Computed values

Q: What does PBEsol give for Al5Mn4Ni in P4/mmm?
A: The mean density of states in a window of roughly ±0.2 eV centred on E_F is 0.505 states/eV per atom, the spin polarisation in the vicinity of the Fermi level is -32.52 %, the largest local spin magnetic moment μ_spin is 2.222 μB, the E_MCA (positive: easy axis, negative: easy plane) is 0.123 meV atom⁻¹, the MAE density (easy axis if positive) is 1.579 MJ/m³ and the orbital moment m_orb of the most strongly magnetic element is 0.030 μB.

Task: estimate the PBEsol result for O5Pd3Sr2 in Cmmm (at a pressure of 15 GPa) (remark: doubtful).
Answer: mean density of states in a window of roughly ±0.2 eV centred on E_F 0.594 states/eV per atom